DFT results

When the reaction Mo(NMe2)4 → Mo(NMe2)3* + NMe2* (Mo(NMe2)4 = tetrakis(dimethylamido)molybdenum) at a full inhibitor layer of acetylacetone (enol) (bound by Hacac → C5H7O2* + ½ H2; 3.3 per nm²) on bare Mo(110) slab (cell footprint 1.54 nm², gas pressure set to 10 Pa) is calculated with transition-state theory on rev-vdW-DF2//r2SCAN+rVV10 (remark: not checked against measurements; from a constrained structure, not a true saddle; the final products' energy is unknown; the inhibitors move aside, over an unknown barrier; with estimated vibrations), the log10(r_net / s⁻¹) per site at 150 °C, competing reactions neglected is -59.4, the log10(r_net / s⁻¹) per site at 250 °C, competing reactions neglected is -49.1 and the log10(r_net / s⁻¹) per site at 350 °C, competing reactions neglected is -42.1. We ran transition-state theory on HSE06-D3(BJ)//r2SCAN+rVV10 on the reaction [C4H9O3P]H* + HfCp(NMe2)3 → [C4H9O3P]Hf(C5H5)(NMe2)2* + HNMe2 (HfCp(NMe2)3 = (cyclopentadienyl)tris(dimethylamido)hafnium) at a full inhibitor layer of butylphosphonic acid (bound by BuPO3H2 + OH* → PC4H10O3* + H2O; 3.4 per nm²), less one molecule per cell, on amorphous SiO₂ with 4.1×10¹⁴ OH/cm² (cell footprint 1.45 nm², gas pressure set to 10 Pa) (remark: not checked against measurements; an upper limit; one patch of a glass that a learned potential made; the slab has a lower form; with estimated vibrations) and found that its log10(r_net / s⁻¹) per site at 150 °C, competing reactions neglected is 4.1, its log10(r_net / s⁻¹) per site at 250 °C, competing reactions neglected is 4.1 and its log10(r_net / s⁻¹) per site at 350 °C, competing reactions neglected is 4.0. We ran transition-state theory on optB88-vdW//r2SCAN+rVV10 on the reaction [C2H3O2]* + WCl5 → Cl* + [C2H3O2]WCl4* at a full inhibitor layer of acetic acid (bound by AcOH + OH* → C2H3O2* + H2O; 5.4 per nm²) on amorphous Al₂O₃ with 7.2×10¹⁴ OH/cm² (cell footprint 1.11 nm², gas pressure set to 10 Pa) (remark: not checked against measurements; from a constrained structure, not a true saddle; one patch of a glass that a learned potential made; other bonds change too; the product can fall back, so it assumes a further step that takes 1 s; the reference layer relaxed to a lower form; the slab has a lower form; with estimated vibrations) and found that its log10(r_net / s⁻¹) per site at 250 °C, competing reactions neglected is -11.6, its log10(r_net / s⁻¹) per site at 400 °C, competing reactions neglected is -12.1 and its log10(r_net / s⁻¹) per site at 550 °C, competing reactions neglected is -12.5. When the reaction C6H13S* + H2 → HexSH + H* at a full inhibitor layer of hexanethiol (bound by HexSH → C6H13S* + ½ H2; 6.1 per nm²) on bare Cu(111) slab (cell footprint 1.48 nm², gas pressure set to 10 Pa) is calculated with transition-state theory on r2SCAN+rVV10 (remark: this method missed its lab check on layers' densities and losses; a higher saddle may lie on the way), the log10(r_net / s⁻¹) per site at 150 °C, competing reactions neglected is -12.8, the log10(r_net / s⁻¹) per site at 250 °C, competing reactions neglected is -8.8, the log10(r_net / s⁻¹) per site at 350 °C, competing reactions neglected is -6.6 and the log10(r_net / s⁻¹) per site at 450 °C, competing reactions neglected is -5.2. We ran transition-state theory on optB88-vdW//r2SCAN+rVV10 on the reaction [C4H7O]* + Ru(EtCp)(dmpd) → dmpd* + [C4H7O]Ru(EtCp)* (Ru(EtCp)(dmpd) = (2,4-dimethylpentadienyl)(ethylcyclopentadienyl)ruthenium) at a full inhibitor layer of butanal (bound by butanal → C4H7O* + ½ H2; 3.8 per nm²) on bare Ru(0001) slab (cell footprint 1.57 nm², gas pressure set to 10 Pa) (remark: not checked against measurements; from a constrained structure, not a true saddle; the final products' energy is unknown; with estimated vibrations) and found that its log10(r_net / s⁻¹) per site at 150 °C, competing reactions neglected is -53.9, its log10(r_net / s⁻¹) per site at 250 °C, competing reactions neglected is -43.8 and its log10(r_net / s⁻¹) per site at 350 °C, competing reactions neglected is -36.9. We ran transition-state theory on rev-vdW-DF2//r2SCAN+rVV10 on the reaction RuCpEt(CO)2 → Ru(C5H5)Et(CO)* + CO* (RuCpEt(CO)2 = dicarbonyl(cyclopentadienyl)(ethyl)ruthenium) on bare Pt(111) slab (cell footprint 1.07 nm², gas pressure set to 10 Pa) (remark: this method missed its lab check on sticking probabilities; its electronic state is in doubt) and found that its log10(r_net / s⁻¹) per site at 150 °C, competing reactions neglected is 4.2, its log10(r_net / s⁻¹) per site at 250 °C, competing reactions neglected is 4.1, its log10(r_net / s⁻¹) per site at 350 °C, competing reactions neglected is 3.9 and its log10(r_net / s⁻¹) per site at 450 °C, competing reactions neglected is 2.8. When the reaction NH2* + APTES → C9H22NO3Si* + NH3 (APTES = (3-aminopropyl)triethoxysilane) on amorphous Si₃N₄ with 4.3×10¹⁴ cm⁻² NH₂ and 4.3×10¹⁴ cm⁻² NH (cell footprint 1.16 nm², gas pressure set to 10 Pa) is calculated with transition-state theory on HSE06-D3(BJ)//r2SCAN+rVV10 (remark: r2SCAN+rVV10 missed its lab check on sticking probabilities; crowded by its periodic images; its edge-sharing tetrahedra may be unusually reactive; one patch of a glass that a learned potential made; the slab has a lower form; with estimated vibrations), the log10(r_net / s⁻¹) per site at 150 °C, competing reactions neglected is -6.0, the log10(r_net / s⁻¹) per site at 250 °C, competing reactions neglected is -5.3, the log10(r_net / s⁻¹) per site at 350 °C, competing reactions neglected is -4.9 and the log10(r_net / s⁻¹) per site at 450 °C, competing reactions neglected is -4.6. We ran transition-state theory on r2SCAN+rVV10 on the reaction O-H* + Ru(EtCp)2 → O-Ru(EtCp)* + EtCpH (Ru(EtCp)2 = bis(ethylcyclopentadienyl)ruthenium) at a full inhibitor layer of trimethoxy(propyl)silane (bound by Si(nPr)(OMe)3 + H* → SiC5H13O2* + CH4O; 1.8 per nm²) on TiN(111), with a full layer of O in the places of the next N, and H on one O in three (1.62 nm² cell, gas at 10 Pa) (remark: not checked against measurements; an unconfirmed saddle; with estimated vibrations) and found that its log10(r_net / s⁻¹) per site at 150 °C, competing reactions neglected is -24.5, its log10(r_net / s⁻¹) per site at 250 °C, competing reactions neglected is -20.0 and its log10(r_net / s⁻¹) per site at 350 °C, competing reactions neglected is -16.9.